Relaxed structures from a DFT study of interstitial Na at the perfect screw dislocation in ZnTe (F-43m)

They can include metastable forms and reference structures, such as a clean host or a free molecule. Learned potentials proposed many of the starting structures, and made any amorphous part.

The defect in the dipole's cell (NaTe288Zn288, charge +1), relaxed in r2SCAN:
577
Lattice="22.9788 -21.1906 2.1604 22.2197 21.1906 -2.162 0 0 17.2967" pbc="T T T"
Zn 32.436 11.091 -0.964
Te 14.89 10.078 -0.906
Zn 29.898 7.614 -0.758
Te 29.921 10.245 -0.772
Te 17.402 13.584 -0.757
Zn 17.397 10.939 -0.734
Zn 27.395 14.607 -0.662
Te 19.929 6.555 -0.589
Te 27.423 6.686 -0.583
Te 22.414 10.127 -0.626
Zn 24.899 11.049 -0.635
Te 24.905 13.695 -0.595
Zn 19.889 14.498 -0.612
Zn 22.409 7.482 -0.547
Te 19.866 17.145 -0.483
Zn 19.947 3.911 -0.397
Zn 22.342 18.068 -0.408
Te 22.244 20.713 -0.103
Zn 17.655 0.366 0.047
Zn 25.076 0.465 0.012
Te 15.213 -0.561 0.149
Te 30.014 -0.412 0.061
Zn 22.724 -3.122 0.327
Te 6.097 3.158 0.346
Te 27.776 -3.94 0.426
Zn 30.283 -3.084 0.511
Zn 15.242 -3.174 0.566
Zn 38.728 3.853 0.603
Zn 8.548 4.101 0.639
Te 32.837 -7.483 0.83
Te 8.587 6.724 0.759
Zn 12.751 -6.655 0.989
Te 12.75 -4.027 0.984
Te 38.059 -0.583 1.028
Te 11.113 10.145 1.002
Zn 35.36 -6.675 1.098
Te 35.391 -4.022 1.054
Zn 35.716 0.48 1.097
Te 36.147 3.096 1.051
Zn 11.122 7.491 1.113
Zn 33.701 7.562 1.122
Te 33.702 10.198 1.164
Zn 13.633 10.97 1.222
Te 10.223 -7.459 1.28
Zn 37.917 -3.185 1.261
Te 13.679 2.941 1.399
Te 16.157 6.521 1.424
Te 31.174 6.756 1.383
Te 18.661 10.06 1.439
Zn 28.655 11.113 1.409
Zn 16.126 14.456 1.373
Zn 31.101 4.144 1.457
Zn 18.653 7.413 1.545
Te 26.168 10.193 1.52
Zn 21.147 10.983 1.529
Te 21.152 13.631 1.546
Te 28.671 13.755 1.473
Zn 7.668 -3.072 1.552
Zn 16.165 3.859 1.618
Te 23.679 6.62 1.627
Zn 26.154 7.552 1.577
Zn 23.638 14.55 1.579
Te 5.159 -3.934 1.659
Te 23.618 17.198 1.725
Te 21.23 3.039 1.801
Te 28.681 3.164 1.754
Zn 23.691 3.979 1.805
Te 7.423 -0.406 1.969
Zn 40.329 0.412 1.954
Zn 2.478 0.468 2.077
Te 18.915 -0.524 2.234
Te 26.346 -0.432 2.209
Zn 13.817 0.312 2.204
Zn 21.366 0.407 2.166
Zn 28.771 0.552 2.184
Zn 9.686 0.696 2.446
Te 21.601 -18.151 2.491
Zn 24.072 -17.209 2.464
Te 24.002 -3.992 2.513
Zn 18.981 -3.163 2.533
Zn 26.483 -3.077 2.546
Zn 4.825 4.037 2.523
Te 24.054 -14.565 2.646
Zn 19.017 -13.767 2.739
Zn 26.54 -13.646 2.699
Zn 21.521 -10.203 2.732
Te 21.529 -7.553 2.696
Zn 24.017 -6.642 2.673
Te 16.506 -4.069 2.719
Te 40.038 2.981 2.685
Te 19.027 -11.115 2.82
Te 26.553 -10.998 2.751
Te 29.07 -7.44 2.793
Zn 16.515 -6.705 2.838
Te 31.626 -3.892 2.756
Te 9.858 3.257 2.83
Te 16.51 -14.671 2.904
Zn 29.049 -10.094 2.874
Zn 31.586 -6.573 2.948
Zn 14.011 -10.193 3.07
Te 14.011 -7.555 3.115
Zn 11.509 -3.079 3.177
Zn 34.174 -3.141 3.198
Te 36.599 -7.567 3.306
Te 34.52 -0.463 3.338
Zn 34.965 4.052 3.253
Te 12.386 6.577 3.331
Te 34.96 6.676 3.256
Te 11.647 -0.488 3.446
Zn 12.433 3.924 3.45
Te 14.888 10.075 3.417
Zn 32.434 11.092 3.359
Zn 8.961 -6.555 3.484
Zn 14.902 7.423 3.545
Te 17.403 13.58 3.538
Te 39.083 -4.059 3.57
Te 8.977 -3.902 3.644
Te 32.412 3.293 3.598
Zn 29.895 7.616 3.561
Te 29.92 10.246 3.55
Zn 17.397 10.934 3.571
Te 19.929 6.553 3.73
Te 27.422 6.686 3.739
Te 22.414 10.126 3.696
Zn 24.899 11.048 3.687
Te 24.906 13.694 3.727
Zn 19.89 14.499 3.703
Zn 27.395 14.606 3.66
Zn 41.582 -3.173 3.844
Na 38.28 -0.96 3.833
Zn 32.31 0.737 3.832
Te 17.472 2.988 3.844
Zn 22.408 7.481 3.775
Te 19.874 17.146 3.829
Zn 3.879 -3.073 3.858
Zn 19.946 3.91 3.925
Zn 27.407 4.053 3.898
Zn 22.351 18.068 3.904
Te 24.96 3.098 3.99
Te 41.481 -0.517 4.18
Te 3.736 -0.429 4.195
Zn 43.971 0.426 4.245
Zn 6.168 0.543 4.185
Te 22.24 20.709 4.207
Zn 25.071 0.466 4.326
Te 22.626 -0.482 4.357
Te 30.081 -0.407 4.387
Zn 17.655 0.365 4.37
Te 15.212 -0.562 4.472
Te 25.338 -18.09 4.602
Zn 22.724 -3.122 4.649
Zn 20.313 -17.274 4.695
Te 20.248 -4.039 4.707
Te 27.779 -3.936 4.748
Te 6.093 3.155 4.671
Zn 22.784 -13.708 4.821
Zn 30.287 -3.086 4.843
Te 20.291 -14.627 4.875
Te 27.802 -14.514 4.863
Te 22.789 -11.06 4.889
Zn 25.281 -10.147 4.905
Te 25.292 -7.495 4.85
Zn 20.266 -6.683 4.856
Zn 27.786 -6.596 4.926
Zn 15.242 -3.174 4.89
Zn 17.777 -10.226 5.001
Te 17.777 -7.584 4.988
Zn 38.747 3.86 4.957
Zn 8.545 4.097 4.963
Zn 15.276 -13.735 5.109
Zn 30.29 -13.614 5.057
Te 30.305 -10.972 5.062
Te 8.584 6.719 5.084
Te 15.271 -11.093 5.199
Te 32.826 -7.496 5.163
Zn 32.825 -10.155 5.284
Zn 12.751 -6.655 5.312
Te 12.75 -4.027 5.308
Te 11.109 10.134 5.329
Te 35.366 -4.055 5.421
Te 36.171 3.076 5.375
Zn 11.118 7.482 5.439
Zn 33.696 7.57 5.449
Zn 35.348 -6.707 5.452
Zn 35.785 0.463 5.55
Te 33.7 10.203 5.489
Te 10.222 -7.457 5.604
Zn 13.629 10.953 5.552
Te 13.678 2.939 5.723
Te 16.156 6.519 5.747
Te 31.17 6.759 5.701
Zn 28.654 11.112 5.732
Zn 16.165 14.372 5.718
Zn 37.886 -3.275 5.843
Zn 31.096 4.147 5.78
Te 18.658 10.058 5.752
Te 26.166 10.193 5.843
Zn 21.144 10.982 5.849
Te 28.67 13.754 5.797
Zn 7.669 -3.073 5.875
Zn 16.164 3.857 5.941
Te 23.678 6.62 5.95
Zn 18.653 7.411 5.863
Zn 26.152 7.551 5.9
Te 21.151 13.63 5.863
Zn 23.636 14.551 5.899
Te 5.16 -3.935 5.981
Te 23.619 17.198 6.043
Te 21.229 3.038 6.123
Te 28.677 3.162 6.073
Zn 23.69 3.979 6.127
Te 7.424 -0.408 6.289
Zn 40.227 0.33 6.45
Zn 2.474 0.467 6.389
Te 26.34 -0.435 6.517
Zn 13.817 0.311 6.528
Zn 21.366 0.407 6.488
Zn 28.764 0.548 6.486
Te 37.837 -0.738 6.637
Te 18.914 -0.524 6.556
Te 21.585 -18.145 6.822
Zn 24.067 -17.216 6.792
Te 24 -3.992 6.836
Zn 9.686 0.694 6.768
Zn 4.821 4.035 6.848
Zn 18.98 -3.163 6.856
Zn 26.481 -3.08 6.869
Te 24.048 -14.571 6.972
Zn 26.535 -13.652 7.024
Te 21.528 -7.554 7.021
Zn 24.016 -6.643 6.997
Te 16.505 -4.07 7.042
Te 40.032 2.953 7.027
Zn 19.023 -13.768 7.069
Te 19.028 -11.116 7.146
Te 26.547 -11.004 7.076
Zn 21.522 -10.204 7.057
Te 29.058 -7.449 7.119
Te 31.592 -3.91 7.087
Te 16.515 -14.67 7.231
Zn 29.042 -10.102 7.2
Zn 16.515 -6.705 7.162
Te 9.857 3.254 7.154
Zn 31.571 -6.587 7.281
Zn 14.01 -10.192 7.395
Te 14.011 -7.554 7.44
Zn 11.509 -3.08 7.502
Zn 34.124 -3.141 7.546
Te 36.611 -7.592 7.641
Te 34.31 -0.454 7.636
Zn 34.969 4.05 7.582
Te 34.957 6.675 7.573
Te 12.384 6.571 7.657
Te 14.89 10.062 7.746
Zn 32.432 11.094 7.686
Zn 8.96 -6.555 7.808
Te 11.647 -0.489 7.77
Zn 12.432 3.919 7.775
Te 39.182 -4.2 7.935
Te 32.395 3.326 7.929
Zn 14.901 7.414 7.872
Zn 29.894 7.615 7.885
Te 29.918 10.246 7.874
Zn 17.408 10.894 7.909
Te 17.427 13.524 7.885
Te 8.977 -3.902 7.967
Te 22.411 10.126 8.018
Zn 24.896 11.049 8.01
Te 24.904 13.695 8.049
Zn 19.898 14.484 8.033
Zn 27.394 14.607 7.983
Te 19.927 6.553 8.052
Te 27.42 6.684 8.062
Zn 22.406 7.481 8.098
Zn 41.621 -3.184 8.183
Zn 3.879 -3.073 8.179
Zn 32.161 0.787 8.157
Te 17.472 2.987 8.168
Zn 19.946 3.91 8.248
Zn 27.405 4.051 8.222
Te 19.897 17.125 8.168
Zn 22.362 18.064 8.234
Te 24.958 3.097 8.313
Te 41.547 -0.554 8.53
Te 3.737 -0.429 8.509
Zn 6.169 0.543 8.504
Te 22.273 20.705 8.531
Zn 43.982 0.402 8.576
Zn 25.074 0.465 8.645
Te 22.626 -0.482 8.678
Te 29.991 -0.419 8.722
Zn 17.655 0.364 8.693
Te 15.212 -0.562 8.796
Te 25.334 -18.093 8.928
Zn 20.297 -17.288 9.04
Te 20.247 -4.039 9.031
Zn 22.723 -3.122 8.973
Te 6.093 3.155 8.994
Zn 22.778 -13.715 9.149
Te 27.764 -3.943 9.076
Te 20.287 -14.638 9.206
Te 27.799 -14.516 9.187
Te 22.785 -11.066 9.215
Zn 25.277 -10.152 9.23
Te 25.285 -7.501 9.175
Zn 20.266 -6.684 9.181
Zn 15.242 -3.175 9.214
Zn 30.272 -3.095 9.18
Zn 17.777 -10.227 9.326
Te 17.776 -7.585 9.312
Zn 27.777 -6.601 9.254
Zn 38.733 3.849 9.281
Zn 8.545 4.097 9.287
Zn 15.275 -13.737 9.44
Zn 30.288 -13.615 9.382
Te 30.303 -10.975 9.386
Te 8.584 6.72 9.407
Te 15.27 -11.094 9.523
Te 32.828 -7.498 9.485
Zn 32.823 -10.155 9.609
Zn 12.75 -6.656 9.637
Te 12.749 -4.028 9.633
Te 35.377 -4.045 9.718
Zn 35.817 0.431 9.671
Te 36.164 3.066 9.684
Te 11.111 10.135 9.652
Zn 35.35 -6.689 9.768
Zn 11.119 7.484 9.763
Zn 33.696 7.567 9.773
Te 33.7 10.202 9.812
Te 10.22 -7.456 9.93
Zn 13.63 10.962 9.872
Zn 37.917 -3.21 10.009
Te 13.679 2.937 10.049
Te 31.165 6.769 10.031
Zn 16.171 14.4 10.023
Zn 31.086 4.161 10.119
Te 16.157 6.514 10.074
Te 18.667 10.04 10.091
Zn 28.652 11.114 10.057
Te 28.667 13.756 10.122
Zn 7.67 -3.072 10.198
Zn 18.657 7.398 10.195
Zn 26.151 7.552 10.224
Te 26.164 10.194 10.167
Zn 21.148 10.976 10.178
Te 21.159 13.622 10.195
Zn 23.64 14.548 10.227
Te 5.161 -3.934 10.303
Zn 16.166 3.854 10.267
Te 23.676 6.62 10.274
Te 21.228 3.04 10.449
Te 28.669 3.166 10.4
Te 23.63 17.195 10.373
Zn 23.689 3.979 10.452
Te 7.43 -0.406 10.608
Te 37.855 -0.736 10.677
Zn 40.207 0.312 10.709
Zn 2.495 0.468 10.714
Zn 21.366 0.408 10.811
Zn 28.731 0.554 10.831
Te 18.915 -0.524 10.88
Te 26.316 -0.437 10.851
Zn 13.819 0.31 10.854
Zn 24.062 -17.218 11.12
Zn 9.692 0.696 11.087
Te 21.589 -18.158 11.153
Te 23.993 -3.995 11.162
Zn 18.98 -3.163 11.181
Zn 26.473 -3.082 11.197
Zn 4.824 4.037 11.172
Te 24.048 -14.572 11.298
Zn 26.534 -13.652 11.349
Te 21.525 -7.556 11.345
Zn 24.013 -6.645 11.323
Te 40.027 2.942 11.346
Zn 19.017 -13.77 11.397
Te 26.547 -11.004 11.4
Zn 21.52 -10.206 11.382
Te 29.06 -7.447 11.442
Te 16.505 -4.069 11.367
Te 31.608 -3.901 11.406
Te 19.026 -11.118 11.471
Zn 29.043 -10.1 11.523
Zn 16.515 -6.705 11.486
Te 9.859 3.256 11.477
Te 16.512 -14.675 11.557
Zn 31.574 -6.576 11.598
Zn 14.01 -10.193 11.719
Te 14.011 -7.555 11.764
Zn 11.508 -3.08 11.826
Zn 34.154 -3.104 11.845
Te 34.356 -0.436 11.901
Zn 34.961 4.036 11.891
Te 34.956 6.666 11.893
Te 36.616 -7.585 11.955
Te 12.386 6.574 11.98
Zn 32.433 11.094 12.009
Zn 8.957 -6.552 12.134
Te 11.649 -0.489 12.095
Zn 12.434 3.922 12.098
Te 14.891 10.069 12.067
Te 39.169 -4.183 12.183
Te 32.392 3.308 12.248
Zn 14.902 7.42 12.195
Zn 29.891 7.622 12.213
Te 29.917 10.251 12.199
Zn 17.406 10.907 12.232
Te 17.425 13.538 12.2
Te 8.975 -3.9 12.294
Te 22.413 10.125 12.349
Zn 24.898 11.049 12.338
Zn 27.393 14.607 12.312
Te 19.929 6.553 12.387
Te 27.418 6.688 12.387
Zn 22.409 7.48 12.426
Te 24.903 13.695 12.381
Zn 19.896 14.489 12.355
Zn 41.596 -3.18 12.493
Zn 3.887 -3.073 12.505
Zn 32.194 0.752 12.454
Te 17.474 2.987 12.495
Zn 27.401 4.055 12.549
Te 19.897 17.133 12.477
Te 24.955 3.098 12.639
Zn 19.948 3.91 12.577
Zn 22.364 18.066 12.554
Te 41.551 -0.545 12.815
Te 3.756 -0.428 12.833
Zn 6.185 0.545 12.828
Te 22.292 20.71 12.837
Zn 43.983 0.395 12.879
Te 22.617 -0.483 13.007
Te 30 -0.414 13.04
Zn 17.658 0.365 13.019
Zn 25.061 0.466 12.979
Te 15.214 -0.561 13.121
Te 25.338 -18.092 13.253
Zn 22.721 -3.123 13.3
Te 6.1 3.157 13.317
Zn 20.287 -17.295 13.363
Te 20.245 -4.04 13.356
Te 27.768 -3.943 13.398
Te 20.286 -14.641 13.53
Te 27.801 -14.514 13.512
Zn 22.775 -13.716 13.473
Te 22.786 -11.066 13.539
Te 25.286 -7.501 13.499
Zn 20.264 -6.685 13.506
Zn 15.242 -3.174 13.538
Zn 30.275 -3.088 13.49
Zn 25.277 -10.151 13.554
Te 17.775 -7.586 13.637
Zn 27.779 -6.6 13.576
Zn 38.736 3.842 13.587
Zn 8.55 4.101 13.611
Zn 30.289 -13.613 13.705
Te 30.304 -10.973 13.709
Zn 17.774 -10.228 13.651
Te 8.588 6.724 13.731
Zn 15.273 -13.74 13.762
Te 15.269 -11.096 13.847
Te 32.828 -7.496 13.804
Zn 32.824 -10.151 13.929
Zn 12.75 -6.655 13.961
Te 12.75 -4.027 13.956
Te 35.375 -4.043 14.031
Zn 35.763 0.459 13.983
Te 36.159 3.079 14.01
Te 11.113 10.142 13.974
Zn 35.35 -6.685 14.077
Zn 11.122 7.49 14.086
Zn 33.698 7.563 14.091
Te 33.701 10.199 14.134
Zn 13.632 10.97 14.193
Te 10.221 -7.456 14.253
Zn 37.919 -3.245 14.276
Zn 16.169 14.414 14.334
Te 13.68 2.941 14.373
Zn 31.09 4.157 14.429
Te 16.157 6.521 14.398
Te 31.168 6.766 14.352
Te 18.659 10.061 14.423
Zn 28.655 11.114 14.384
Te 28.67 13.756 14.448
Zn 7.667 -3.071 14.527
Zn 18.654 7.415 14.523
Te 26.167 10.193 14.494
Zn 21.145 10.984 14.505
Te 21.149 13.631 14.525
Te 5.158 -3.933 14.635
Te 37.913 -0.723 14.634
Zn 16.166 3.859 14.591
Te 23.679 6.62 14.601
Zn 26.154 7.552 14.552
Zn 23.634 14.552 14.555
Te 28.671 3.167 14.723
Te 23.614 17.2 14.706
Te 21.23 3.038 14.776
Zn 23.692 3.979 14.78
Te 7.423 -0.405 14.943
Zn 40.229 0.333 15
Zn 2.511 0.472 15.031
Zn 21.367 0.407 15.142
Zn 28.738 0.554 15.148
Te 18.915 -0.524 15.208
Te 26.322 -0.436 15.176
Zn 13.819 0.313 15.176
Zn 24.06 -17.217 15.442
Zn 9.686 0.696 15.422
Te 21.59 -18.161 15.473
Te 23.997 -3.994 15.486
Zn 18.98 -3.163 15.506
Zn 26.478 -3.08 15.52
Zn 4.83 4.042 15.494
Te 24.049 -14.571 15.621
Zn 24.015 -6.644 15.647
Zn 19.016 -13.771 15.717
Zn 26.535 -13.649 15.672
Te 26.55 -11.001 15.724
Zn 21.52 -10.205 15.706
Te 21.527 -7.555 15.669
Te 16.505 -4.069 15.691
Te 31.615 -3.894 15.724
Te 40.024 2.948 15.668
Te 19.027 -11.118 15.794
Zn 29.046 -10.097 15.847
Te 29.065 -7.443 15.765
Zn 16.515 -6.705 15.81
Te 9.859 3.257 15.803
Te 16.512 -14.678 15.879
Zn 31.58 -6.57 15.917
Zn 14.01 -10.192 16.042
Te 14.011 -7.555 16.088
Zn 11.509 -3.079 16.15
Zn 34.159 -3.091 16.151
Te 34.388 -0.424 16.239
Zn 34.958 4.043 16.209
Te 34.957 6.671 16.219
Te 36.617 -7.576 16.272
Te 12.387 6.578 16.304
Te 11.649 -0.488 16.418
Zn 12.434 3.925 16.422
Zn 8.96 -6.554 16.458
Te 39.169 -4.164 16.484
Zn 14.903 7.426 16.519
Te 8.977 -3.901 16.618
Te 32.393 3.308 16.564
Zn 41.606 -3.183 16.8
Zn 3.875 -3.071 16.835
Zn 32.207 0.751 16.755
Te 17.473 2.989 16.818
Zn 27.409 4.052 16.875
Te 24.962 3.098 16.966
Te 41.609 -0.533 17.096
Te 3.735 -0.426 17.171
Zn 44.038 0.411 17.185
Zn 6.167 0.545 17.162
Te 22.628 -0.481 17.334
Te 25.345 -18.088 17.573
Zn 20.289 -17.294 17.677
Te 20.248 -4.039 17.68
Te 27.806 -14.51 17.835
Zn 22.777 -13.713 17.795
Te 25.29 -7.498 17.823
Zn 20.266 -6.683 17.829
Te 20.287 -14.64 17.851
Te 22.787 -11.064 17.862
Zn 25.279 -10.149 17.877
Zn 27.784 -6.598 17.899
Zn 30.294 -13.608 18.029
Te 30.31 -10.966 18.033
Zn 17.775 -10.226 17.973
Te 17.776 -7.584 17.96
Zn 15.273 -13.737 18.08
Te 15.27 -11.093 18.17
Zn 32.83 -10.143 18.253
